First-principles data

compound; system; theory; remark; ¹⁷O NMR quadrupolar coupling parameter C_Q [MHz]
a-InGaZnO4 (low density, 5.24 g/cc); "O atom (bonded to 1 In, 1 Ga and 1 Zn; 3.55 Å from the defect) at an O vacancy (charge 0; the missing O was bonded to 2 Ga and 1 Zn; nearest metals Ga at 1.5 Å, Ga at 1.6 Å, Zn at 1.9 Å, Zn at 3.1 Å and Ga at 3.7 Å)"; HSE06 on r2SCAN geometries; "such values missed their lab check; a learned potential made the glass"; 4.99